Computed values

Calculations on the Y-Ni-Zn compound YNi3Zn2 (P6/mmm) with BEEF-vdW yield a mean density of states in a window of roughly ±0.2 eV centred on E_F of 0.512 states/eV per atom.
With HSE06 hybrid DFT, we obtain for IrPdNi2Si2 (P4mm) a mean density of states in a window of roughly ±0.2 eV centred on E_F of 0.242 states/eV per atom, a G_VRH of 78.90 GPa, a VRH-averaged elastic modulus E of 213.3 GPa, a c11 of 284.7 GPa, a c12 of 227.6 GPa and a c13 of 184.2 GPa.
Calculations on Ti2Zn (P63/mmc) (on the lattice of Ti2Al) with DFT-LDA yield a mean density of states in a window of roughly ±0.2 eV centred on E_F of 1.703 states/eV per atom and a highest spin moment of any atom of 0.000 μB.
With r2SCAN meta-GGA, we obtain for the W-Ag-Pt-Ni compound WAgPtNi (I-4m2) a mean density of states in a window of roughly ±0.2 eV centred on E_F of 0.745 states/eV per atom, a ⟨v_F⟩ of 2.983 10⁵ m/s, a direction-averaged ω_p of 3.862 eV, a Drude ħω_p (ab-plane component) of 4.470 eV, a Drude ħω_p (c-axis component) of 2.191 eV and a product of resistivity and electron mean free path, averaged over directions of 12.14 10⁻¹⁶ Ω m².
With TPSS, we obtain for ordered Ta0.5Nb0.5 (P21/m) a mean density of states in a window of roughly ±0.2 eV centred on E_F of 1.395 states/eV per atom and a ⟨v_F⟩ of 4.117 10⁵ m/s.
With DFT (PBEsol), we obtain for the Y-Au-Ga compound Y3Au2Ga (P4/mmm) (uniaxial strain ∥ [100]: +0.75%) a mean density of states in a window of roughly ±0.2 eV centred on E_F of 0.589 states/eV per atom, a strain energy E_s of 0.421 meV/atom and a uniaxial stress (tension positive) of 0.544 GPa.
Calculations on nickel boride (NiB4) (R-3m) (+2% biaxial strain parallel to (0001), zero out-of-plane strain) with DFT (PBEsol) yield a mean density of states in a window of roughly ±0.2 eV centred on E_F of 0.184 states/eV per atom, a strain energy E_s of 9.294 meV/atom and an average in-plane stress (tensile positive) of 9.895 GPa.
With optB88-vdW, we obtain for Li3Zn (I4/mmm) a mean density of states in a window of roughly ±0.2 eV centred on E_F of 0.381 states/eV per atom and a ⟨v_F⟩ of 8.461 10⁵ m/s.
Calculations on RuIr5 (Cmmm) (+3% biaxial strain in the (001) plane) with DFT-LDA yield a mean density of states in a window of roughly ±0.2 eV centred on E_F of 0.949 states/eV per atom.
Calculations on strontium iridium oxide (Sr2IrO3) (Immm) with r2SCAN-L yield a mean density of states in a window of roughly ±0.2 eV centred on E_F of 0.288 states/eV per atom.
With r2SCAN+rVV10, we obtain for calcium palladium gallium germanide (CaPdGa2Ge) (I4mm) a mean density of states in a window of roughly ±0.2 eV centred on E_F of 0.298 states/eV per atom.
Calculations on the Hf-Ga-Al compound HfGaAl (Pmma) with DFT-LDA yield a mean density of states in a window of roughly ±0.2 eV centred on E_F of 0.449 states/eV per atom.